Computed values

At the DFT (r2SCAN) level, Y₃SiSe₂ (space group Immm, no. 71) shows a formation energy of -1.75 eV/atom. At the r2SCAN+rVV10 level, Sr₅As₄ (space group Cmce, no. 64) shows a shear modulus of 26 GPa and a Young modulus of 65 GPa.